Task: estimate the r2SCAN shifted to the HSE06 gap result for MgZrS₃ (space group P2₁/m).
Answer: computed onset–gap separation (E_onset − E_gap) 0.37 eV, energy at which direct absorption first reaches 10 per micrometre 2.77 eV, optical absorption coefficient for vertical transitions at a wavelength of 589 nm 0.32 per μm and ideal solar cell efficiency for a 0.5 μm thick absorber with direct absorption only 15.5 %

Q: What does r2SCAN shifted to the HSE06 gap give for Na₂ThGeS₄ (space group P2/m)?
A: The computed onset–gap separation (E_onset − E_gap) is 0.76 eV, the energy at which direct absorption first reaches 10 per micrometre is 3.34 eV, the optical absorption coefficient for vertical transitions at a wavelength of 589 nm is 0.00 per μm and the ideal solar cell efficiency for a 0.5 μm thick absorber with direct absorption only is 4.4 %.

Task: estimate the r2SCAN+U shifted to the HSE06 gap result for Mn3Cr3Sn2O16 (space group Cm).
Answer: computed onset–gap separation (E_onset − E_gap) 0.06 eV, energy at which direct absorption first reaches 10 per micrometre 2.84 eV, optical absorption coefficient for vertical transitions at a wavelength of 589 nm 0.00 per μm and ideal solar cell efficiency for a 0.5 μm thick absorber with direct absorption only 17.9 %

Q: What does r2SCAN+rVV10 shifted to the HSE06 gap give for CsPd2Te3 (space group P-3m1)?
A: The computed onset–gap separation (E_onset − E_gap) is 0.26 eV, the energy at which direct absorption first reaches 10 per micrometre is 1.05 eV, the optical absorption coefficient for vertical transitions at a wavelength of 589 nm is 40 per μm and the ideal solar cell efficiency for a 0.5 μm thick absorber with direct absorption only is 20.4 %.

Q: What does r2SCAN shifted to the HSE06 gap give for Ag₅PSe₄Cl₂ (space group Amm2)?
A: The computed onset–gap separation (E_onset − E_gap) is 0.44 eV, the energy at which direct absorption first reaches 10 per micrometre is 2.84 eV, the optical absorption coefficient for vertical transitions at a wavelength of 589 nm is 0.011 per μm and the ideal solar cell efficiency for a 0.5 μm thick absorber with direct absorption only is 13.2 %.

Q: What does r2SCAN+U+rVV10 shifted to the HSE06 gap give for CsAgVBr₆ (space group C2)?
A: The computed onset–gap separation (E_onset − E_gap) is 0.14 eV, the energy at which direct absorption first reaches 10 per micrometre is 1.72 eV and the ideal solar cell efficiency for a 0.5 μm thick absorber with direct absorption only is 26.9 %.

Q: What does r2SCAN shifted to the HSE06 gap give for LaGaF (space group R-3m)?
A: The computed onset–gap separation (E_onset − E_gap) is 0.77 eV, the energy at which direct absorption first reaches 10 per micrometre is 1.36 eV, the optical absorption coefficient for vertical transitions at a wavelength of 589 nm is 61 per μm and the ideal solar cell efficiency for a 0.5 μm thick absorber with direct absorption only is 7.9 %.

Q: What does r2SCAN shifted to the HSE06 gap give for Ba₈In₆O₁₇ (space group C2/m)?
A: The computed onset–gap separation (E_onset − E_gap) is 0.57 eV, the energy at which direct absorption first reaches 10 per micrometre is 4.52 eV, the optical absorption coefficient for vertical transitions at a wavelength of 589 nm is 0.15 per μm and the ideal solar cell efficiency for a 0.5 μm thick absorber with direct absorption only is 13.0 %.